r²SCAN gives hemusite (Cu6SnMoS8) (+1.8% [110]/[001] shear strain) an orientationally averaged effective hole mass (harmonic average) of 0.523 mₑ, an E_strained − E_unstrained of 0.670 meV per atom and a σ_shear of 0.595 GPa.

mTASK predicts that SnH8 [I-4m2] (at 1 GPa) has an orientationally averaged effective hole mass (harmonic average) of 2.227 mₑ.

GLLB-SC gives GeH3BCl5NSi [P21/m] (at 2 GPa) an orientationally averaged effective hole mass (harmonic average) of 2.596 mₑ.

BEEF-vdW predicts that Li6PO5Cl [F-43m] (remark: doubtful) has an orientationally averaged effective hole mass (harmonic average) of 3.613 mₑ.

r²SCAN predicts that triclinic GaB4As3PSb [P1] (+1% equibiaxial strain in (100)) has an orientationally averaged effective hole mass (harmonic average) of 0.222 mₑ, an E_strained − E_unstrained of 2.705 meV per atom and a mean in-plane stress (negative in compression) of 2.779 GPa.

PBEsol predicts that Bi2S3 [Pccn] (+2.4% biaxial strain in the (001) plane, other dimensions held) (remark: doubtful) has an orientationally averaged effective hole mass (harmonic average) of 1.040 mₑ.

PBEsol gives Sr3ZrTi2O9 [P-3m1] (on the lattice of Ba3ZrTi2O9) (remark: doubtful) an orientationally averaged effective hole mass (harmonic average) of 1.294 mₑ.

TPSS gives rhombohedral GaAl4P2As3 [R3m] an orientationally averaged effective hole mass (harmonic average) of 0.251 mₑ.